Computed values

Ba4PtO6 [R-3c], neutral O vacancy, 44-atom cell by HSE06 hybrid DFT => largest displacement magnitude among host-lattice atoms 0.605 Å
rhombohedral RuAgBi$_2$O$_6$ [R3], neutral H$_\text{i}$, supercell size: 30 atoms by r2SCAN meta-GGA => largest displacement magnitude among host-lattice atoms 0.256 Å
triclinic Ca$_3$Cu$_8$Ga$_3$ [P-1], neutral V$_\text{Ca}$ (4-fold site), supercell size: 28 atoms by DFT (PBEsol) => largest displacement magnitude among host-lattice atoms 0.220 Å
KInW2O8 [P-3m1], neutral He interstitial, 36-atom cell by HSE06 hybrid DFT => largest displacement magnitude among host-lattice atoms 0.015 Å
K3Ta2NbO9 [Cmmm], neutral F interstitial, 30-atom cell by r2SCAN meta-GGA => largest displacement magnitude among host-lattice atoms 0.804 Å
diamond (C), neutral H$_\text{i}$, supercell size: 54 atoms by r2SCAN meta-GGA => largest displacement magnitude among host-lattice atoms 0.345 Å
ScSi2TaO8 [I-4], neutral O vacancy (site 2 of 2), 24-atom cell by r2SCAN meta-GGA => largest displacement magnitude among host-lattice atoms 0.224 Å
monoclinic Pb$_4$SnS$_5$ [C2/m], neutral Cu$_\text{i}$, supercell size: 30 atoms by r2SCAN+rVV10 => largest displacement magnitude among host-lattice atoms 0.334 Å
LiNbO3-type LiReO$_3$, neutral Re$_\text{Li}$, supercell size: 40 atoms by r2SCAN meta-GGA => largest displacement magnitude among host-lattice atoms 0.287 Å
rhombohedral Mg$_2$AgO$_6$I [R3], neutral Mg$_\text{i}$, supercell size: 40 atoms by r2SCAN meta-GGA => largest displacement magnitude among host-lattice atoms 0.493 Å
Y4CSn2 [I4/mmm], neutral Y vacancy (10-fold site), 35-atom cell by r2SCAN meta-GGA => largest displacement magnitude among host-lattice atoms 0.353 Å
rhombohedral PtPd$_3$In$_4$ [R-3m], neutral H$_\text{i}$, supercell size: 32 atoms by r2SCAN meta-GGA => largest displacement magnitude among host-lattice atoms 0.109 Å